FrCsAt2 in P4/mmm / r2SCANh / mixing enthalpy with respect to Pm-3m FrAt and Pm-3m CsAt 0.915 meV atom⁻¹